DFT results

## GaFeBi2O6 (Pc)
r²SCAN+U results
heat of formation: -1.63 eV atom⁻¹